r2SCAN+rVV10 shifted to the HSE06 gap gives ULiRb2S4 (P2/m) an index of refraction at 589 nm for light polarized 47° from the c-axis of 2.13, a refractive index along the b axis at 589 nm of 2.33 and a principal refractive index at 589 nm (30° from a) of 2.44.

r²SCAN gives CaTeO4 (P2/c) a per-atom electron population of the occupied Te(5s) states of 0.7, an occupied Te 5s band centre relative to the VBM of -9.42 eV, a per-atom electron population of the occupied Te(5p) states of 1.3, an occupied Te 5p band centre relative to the VBM of -5.22 eV, a per-atom electron population of the occupied O(2p) states of 5.1 and an occupied O 2p band centre relative to the VBM of -2.22 eV.

r²SCAN gives AlGaCuHf (Pmmm) a color coordinate L* of 75, a CIE 1976 a* coordinate of 1, a CIE 1976 b* coordinate of -3 and a CIELAB chroma C* of 3.

r²SCAN predicts that Fr4TcO5 (I4) has a mean Bader charge on francium atoms of 0.84 e, a mean Bader charge on technetium atoms of 2.39 e and a mean Bader charge on oxygen atoms of -1.15 e.